First-principles data

single Bi atom adsorbed at the B step edge (triangular microfacet) of Ir(111)
functional: r2SCAN+rVV10
remark: this method missed its lab check on barriers; the program warned about an electronic state
activation energy for adatom hopping on the upper terrace: 0.270 eV
descent saddle-point energy for the hop mechanism, relative to the upper-edge adsorption site: 0.606 eV
Ehrlich–Schwoebel barrier for hopping (step-descent saddle energy minus terrace saddle energy): 0.191 eV

isolated Ag adatom at the A step of stepped Zn(0001) (square microfacet)
functional: r2SCAN+rVV10
remark: this method missed its lab check on barriers
activation energy for adatom hopping on the upper terrace: 0.001 eV
ledge diffusion barrier, hopping at the foot of the step: 0.265 eV
descent saddle-point energy for the hop mechanism, relative to the upper-edge adsorption site: 0.036 eV
Ehrlich–Schwoebel barrier for hopping (step-descent saddle energy minus terrace saddle energy): -0.112 eV
E_ex for descent of the step (from the upper edge): 0.025 eV
Schwoebel barrier for exchange at the step edge (descent saddle less terrace saddle): -0.123 eV

single Pd adatom at a densely packed step edge of Rh(100)
functional: PBEsol
remark: the same calculation in r2SCAN+rVV10 missed its lab check on barriers
activation energy for adatom hopping on the upper terrace: 0.861 eV
ledge diffusion barrier, hopping at the foot of the step: 0.558 eV
descent saddle-point energy for the hop mechanism, relative to the upper-edge adsorption site: 1.154 eV
Ehrlich–Schwoebel barrier for hopping (step-descent saddle energy minus terrace saddle energy): 0.313 eV
E_ex for descent of the step (from the upper edge): 1.458 eV
Schwoebel barrier for exchange at the step edge (descent saddle less terrace saddle): 0.616 eV